Computed values

An In atom (bonded to 6 O at 2.13 to 2.40 Å) in amorphous mixed oxide of indium, gallium and zinc in the atomic proportions 10:1:1 (undefected host, quenched structure no. 4) was studied in r²SCAN (remark: such values missed their lab check, which had only other elements; a learned potential made the glass), where its ¹¹⁵In NMR quadrupolar coupling parameter C_Q equals 202 MHz and its EFG asymmetry parameter η equals 0.28.